Calculated properties

Within r²SCAN+D3(BJ), ordered FeS0.5Te0.375Se0.125 [I4mm] is found to have a volume of 18.2 Å³/atom.
The (010) surface of CsSnSb [C2/m] (8.9 Å thick) was studied in r²SCAN+SOC, where its ionization potential equals 3.61 eV.
Fe_Pd in Pd3In [Pm-3m] (1 out of 24) was studied in BEEF-vdW (remark: doubtful: it includes the strain energy of another functional's geometry), where its substitution energy equals 0.45 eV.
Neutral v_Zr in Zr2AgZn6 [P6/mmm] (calculated in a cell of 27 atoms) was studied in v2-sregTM, where its density of states within about 0.4 eV of the Fermi level equals 0.545 states/eV per atom.
Within DFT (r2SCAN), the (100) surface of TiAl3N4 [I4/mmm] (4.1 Å thick) is found to have a mean distance to the nearest neighbour of 2.002 Å, a distance between the film's outermost nuclei of 2.264 Å and a shortest distance between two atoms of 1.979 Å.
γ′-Ni3Al [Pm-3m] was studied in DFT (PBEsol), where its lattice constant a equals 3.519 Å, its density equals 7.737 g/cm³, its mean distance to the nearest neighbour equals 2.488 Å and its shortest distance between two atoms equals 2.488 Å. In the lab, Ni3Al (Pm-3m) shows a = 3.56 Å (L12, no ternary addition) and a density of 7.293 g/cm³ (X-ray).
A two-dimensional crystal of TiTe2 [P6_3mc] (1 layer thick) was studied in HSE12s+SOC, where its density of states within about 0.2 eV of the Fermi level equals 0.306 states/eV per atom.
Within DFT (PBEsol), the (001) surface of YIr4Ga6 [I-42m] (13.8 Å thick) is found to have a work function of 4.61 eV.
Within DFT (r2SCAN), the (001) surface of ErTiGe [P4/nmm] (7.6 Å thick) is found to have a work function of 2.71 eV.
Within DFT (PBEsol), Mg4Ag3Ge [R-3m] is found to have a density of states within about 0.2 eV of the Fermi level of 0.296 states/eV per atom, a shear modulus (Hill average) of 21.95 GPa, a Young's modulus (Hill average) of 59.45 GPa, an elastic constant C11 of 114.4 GPa, an elastic constant C12 of 54.22 GPa and an elastic constant C13 of 38.52 GPa.
Within BEEF-vdW, Pb_Ge (site 3 of 3) in ordered Ge0.75Si0.25 [Pmma] (1 out of 24) (remark: doubtful: it includes the strain energy of another functional's geometry) is found to have a substitution energy of 1.19 eV.
The (010) surface of Rb2CaSn2Se4 [C2/m] (6.2 Å thick) was studied in BEEF-vdW (remark: doubtful: it includes the strain energy of another functional's geometry), where its surface energy equals 0.38 J/m2.
Within DFT (PBEsol), Mo substituting for As in NaMgAsO4 [I-4] (1 in 5) is found to have a calculated widest gap near the Fermi level of 3.953 eV and a calculated gap between filled and empty levels of 0.000 eV.
Within HISS, ordered Mg0.2Hg0.4Zn0.4Se [I-4m2] is found to have a calculated smallest direct gap of 1.703 eV and a hole mass (harmonic mean over directions) of 0.287 m_e.
The (100) surface of Y2PdGe2 [P4/mbm] (10.1 Å film) was studied in hybrid DFT (HSE06), where its density of states within about 0.2 eV of the Fermi level equals 0.428 states/eV per atom.
Within TM, MgScAu2Si2 [P-6m2] (remark: doubtful: it includes the strain energy of another functional's geometry) is found to have a formation energy of -0.57 eV/atom.